Computed values

With PBEsol, we obtain for ZrNi2Si2 (I4/mmm, No. 139) a modulus of rigidity of 89 GPa and a Young's modulus E of 230 GPa.

With r2SCAN+rVV10, we obtain for BaCu2Te2 (Pnma) a modulus of rigidity of 25 GPa and a Young's modulus E of 66 GPa.